First-principles data

Within r2SCAN+rVV10, hcp argon is found to have an energy offset between the first and second valence bands of 0.00 eV.
Within r2SCAN meta-GGA, orthorhombic Co7Fe (Fmmm) is found to have a heat of formation of -0.01 eV atom⁻¹.
Within r2SCAN meta-GGA, monoclinic TaBaH7 (P21) is found to have a ⟨V_Bader⟩(Ba) of 26.6 Å³, a ⟨V_Bader⟩(Ta) of 11.3 Å³ and a ⟨V_Bader⟩(H) of 8.4 Å³.
FeBr3 (R-3) was studied in r2SCAN+U+rVV10, where its ratio of bulk to shear moduli (K/G) equals 1.66, its longitudinal wave speed cL equals 2.73 km/s, its transverse elastic wave velocity vt equals 1.58 km/s, its mean sound speed equals 1.75 km/s, its Debye temp. equals 173 K and its minimum lattice contribution to the thermal conductivity equals 0.36 W m-1 K-1.